ZrWMoO8 (P3m1)
functional: r2SCAN+rVV10
per-atom electron population of the occupied Zr(4d) states: 1.6
band center ε_4d − E_VBM of occupied Zr states: -3.16 eV
per-atom electron population of the occupied W(5d) states: 3.1
band center ε_5d − E_VBM of occupied W states: -3.45 eV
per-atom electron population of the occupied Mo(4d) states: 3.4
band center ε_4d − E_VBM of occupied Mo states: -3.57 eV

La₂MgNi₂Al₃ (Cm, No. 8)
functional: r²SCAN
Bader volume averaged over La sites: 24.3 Å^3
Bader volume averaged over Mg sites: 8.8 Å^3
Bader volume averaged over Ni sites: 27.0 Å^3
Bader volume averaged over Al sites: 17.0 Å^3